[DFT-PBEsol] amorphous Ir₂₀Al₈₀ (a-Ir₂₀Al₈₀), melt-quenched (remark: a learned potential made the glass): minimum Ir–Ir pair distance r_min = 2.73 Å, shortest Ir–Al distance = 2.39 Å, minimum Al–Al pair distance r_min = 2.45 Å
[DFT-PBEsol] IrSi [Pnma], randomly placed Ir vacancies, 12.0 per 100 lattice sites, or 24% of the Ir sites (remark: a cell changed shape, which a film might not allow): smallest nearest-neighbour separation between iridium atoms = 2.75 Å, shortest Ir–Si distance = 2.25 Å, smallest nearest-neighbour separation between silicon atoms = 2.33 Å